Simulation summary

1. fragmentation of adsorbed Al(CH3)2Cl2 into Al(CH3)Cl2 and CH3 adspecies on Al-terminated Ni2Al3(10-11): harmonic transition-state theory on rev-vdW-DF2 (remark: this method missed its lab check on barriers) log10 of the forward rate constant in s⁻¹ (200 °C) 7.6, log10 of the forward rate constant in s⁻¹ (300 °C) 8.3, log10 of the forward rate constant in s⁻¹ (400 °C) 8.7, log10 of the backward rate constant in s⁻¹ (300 °C, per site at unit coverages) 1.8
2. CF3CCHC(CF3)O* → CF3CCHC(CF2)O* + F* on Al/Cu-terminated θ-CuAl2(101): harmonic transition-state theory on optB88-vdW//rev-vdW-DF2 (remark: the same calculation in rev-vdW-DF2 missed its lab check on barriers) log10 of the forward rate constant in s⁻¹ (200 °C) 11.1, log10 of the forward rate constant in s⁻¹ (300 °C) 11.4, log10 of the forward rate constant in s⁻¹ (400 °C) 11.6, log10 of the backward rate constant in s⁻¹ (300 °C, per site at unit coverages) -2.1